MoVSe3Te (Cm)
functional: OFR2
DOS near EF (about ±0.2 eV): 0.471 states/eV per atom

MgPdAu6 (I4/mmm), -1.6% biaxial strain in the (001) plane
functional: DFT (LDA)
DOS near EF (about ±0.2 eV): 0.298 states/eV per atom

AlPt4Ti5 (P4/mmm)
functional: r2SCAN+rVV10
DOS near EF (about ±0.2 eV): 1.053 states/eV per atom

CoPtNi6 (P-6m2)
functional: rMS-RPBEl
DOS near EF (about ±0.2 eV): 1.334 states/eV per atom
near-EF spin polarization: -74.50 %
max. atomic spin moment ms: 2.009 μ_B